First-principles data

Calculations on an H atom (of a hydroxyl; nearest O at 0.966 and 2.33 Å; its O has Zn at 2.02 Å (which has 4 O), Zn at 2.16 Å (5 O), In at 2.31 Å (3 O)) at interstitial H (charge -1; as a hydroxyl; nearest metals Zn at 2.6 Å, Zn at 2.6 Å, In at 2.7 Å, Ga at 2.8 Å and Ga at 3.1 Å) in a-InGaZnO4 at a low density of 4.75 g/cm³ with HSE06 on r2SCAN geometries (remark: such values missed their lab check, which had only other elements; a learned potential made the glass; metals trap two of the electrons, and in HSE06 such forms are almost never as stable as charge +1) yield a ²H quadrupole coupling constant C_Q of 0.304 MHz and an electric-field-gradient (EFG) asymmetry η of 0.04.